[r2SCAN+D3(BJ)] ScSb3Se4TeS (Pm): CBM effective mass = 0.43 m0
[HSE12] BaSrBi₄S₁₂ (C2/m, #12): CBM effective mass = 0.24 m0
[OFR2] Cs₂AgAuCl₂F₄ (Fmmm, #69): CBM effective mass = 0.53 m0
[PBEsol] scheelite-type strontium molybdate (I4₁/a, #88): CBM effective mass = 2.27 m0
[HISS] SrPb2O2Cl2 (C2/m), sheet, 2 layers: CBM effective mass = 0.52 m0
[LDA] MgPb₃S₄ (R3̄m, #166): CBM effective mass = 0.26 m0
[TASK] Na₂NiSe₂ (Cmc2₁, #36): CBM effective mass = 0.84 m0
[PBEsol] TlNiGaF₆ (P312, #149): CBM effective mass = 4.02 m0
[r2SCAN] La₂Sc₂O₄SeS (Amm2, #38): CBM effective mass = 0.75 m0
[PBEsol+D3(BJ)] KAlSeS (C2): CBM effective mass = 0.28 m0
[r2SCAN+D3(BJ)] BiSb₃S₂Se₄ (Pm, #6): CBM effective mass = 0.15 m0
[r2SCAN+rVV10] Li2PtO3 (C2/m): CBM effective mass = 1.26 m0
[HSE06] Cs3AgAuI (C2/c) (remark: doubtful): CBM effective mass = 0.73 m0
[r2SCAN] CsKNa2Se2 (P21/m): CBM effective mass = 0.27 m0
[rev-vdW-DF2] BiSb₅Se₄S₂Te₃ (P1, #1): CBM effective mass = 0.13 m0
[PBEsol] CsRb3Sc4S8 (R3m): CBM effective mass = 0.69 m0
[HSE06] B1 aluminum nitride: CBM effective mass = 0.38 m0
[r2SCAN] SnGeSe4 (P1): CBM effective mass = 1.07 m0
[HSE06] Cu₂CdI₄ (Fmm2, #42): CBM effective mass = 0.27 m0
[r2SCAN+D3(BJ)] Sb₆TeO₁₂ (R3̄, #148) (remark: doubtful): CBM effective mass = 1.84 m0
[vdW-DF2] BaSrSn4O6 (Amm2): CBM effective mass = 0.33 m0
[HSE06] Mg₂HgZnSeS₃ (Cm, #8): CBM effective mass = 0.20 m0
[r2SCAN] Mg₂ZnCdS₄ (Cm, #8): CBM effective mass = 0.24 m0
[r2SCAN] K₃ScH₆ (C2/m, #12): CBM effective mass = 0.88 m0
[r2SCAN+rVV10] ordered MgBr₀.₅I₁.₅ (Pm, #6), 2D sheet, 1-layer slab (remark: doubtful): CBM effective mass = 0.41 m0
[PBEsol] ZrSnS4 (Imma): CBM effective mass = 0.29 m0
[PBEsol+D3] BaSrLa₂F₁₀ (I4/mmm, #139) (remark: doubtful): CBM effective mass = 7.89 m0
[HSE12s] In₃Al₂PSb₄ (R3m, #160) (remark: doubtful: the gap is so narrow that the bands may be inverted): CBM effective mass = 0.06 m0
[HSEsol] InSbSSe₂ (P3m1, #156), 2D sheet, thickness of 2 layers: CBM effective mass = 0.18 m0
[BEEF-vdW] NiC₂N₂Se₂ (C2/m, #12) (remark: doubtful): CBM effective mass = 1.23 m0
[r2SCAN] BeCdSn2As4 (I-42m) (remark: doubtful: the gap is so narrow that the bands may be inverted): CBM effective mass = 0.03 m0
[PBEsol+D3(BJ)] BaTeI (Immm, #71): CBM effective mass = 0.40 m0